First-principles data

CuPt-ordered GaAlAs2 (11-20) surface, 16.1 Å thick
functional: MS2
remark: doubtful: it includes the strain energy of another functional's geometry
surface energy σ: 0.81 J/m²

tellurium-I (0001) surface, 4.0 Å thick
functional: PBE
surface energy σ: 0.42 J/m²

Cu (space group Fm-3m), (001) surface, 21.7 Å film
functional: PET-OMat-S (machine-learned potential)
surface energy σ: 1.60 J/m²
observed: Cu (Fm-3m): mean surface energy = 1.73 J/m² (at high temperature, zero creep)

AlTaCSi (11-20) surface (space group R3m, no. 160), 7.6 Å thick
functional: PBE
surface energy σ: 1.79 J/m²